a (021)-oriented Ge2La3Si surface (space group Cmcm) was studied in DFT-r2SCAN (remark: on (021)), where its ΔE‡_diss from N2(g) (r²SCAN) equals 0.00 eV.

BaCu3Al2 (space group Cmcm) was studied in DFT-r2SCAN, where its net spin moment equals 0.00 μ_B/atom.

Within DFT-r2SCAN, Ac3Sb2N (space group Pnma) is found to have a bulk modulus of 46 GPa.

nickel sulphide (space group P4_2/m) (slab: large) was studied in DFT-r2SCAN (remark: +1.07 eV on another face), where its difference in adsorption energies (H minus S) at the r²SCAN level equals -0.07 eV.